With HSE06 hybrid DFT, we obtain for a film with its surfaces parallel to the (110) planes of Al$_2$Co$_3$Mg (≈8 Å thick, Al → In substitution at the outermost Al sites) (remark: doubtful) a workfunction of 3.88 eV.

Calculations on a neutral Zn-on-Mg antisite (next to 2 Zn) in SrMg4Zn (space group Pmma) (24-atom cell, from the pure elements) with r2SCAN meta-GGA yield an E$_{form}$ of 0.06 eV.

Calculations on neutral Mo on the Se site ($\mathrm{Mo_{Se}}$) (site 2 of 4) in ordered TaW$_{0.5}$Mo$_{0.5}$Se$_4$ (space group P$\bar{6}$m2) (36 atoms per supercell) with rVV10 yield a density of electronic states g(E) within roughly 0.4 eV on either side of the Fermi level of 0.482 states/eV per atom.

With HSE06 hybrid DFT, we obtain for the (010) surface of In2Al3As5 (space group Cm) (6.2 Å film) an average distance from each atom to its closest neighbor of 2.482 Å, a slab thickness between the outermost nuclei of 4.774 Å and a shortest nearest-neighbor distance of 2.426 Å.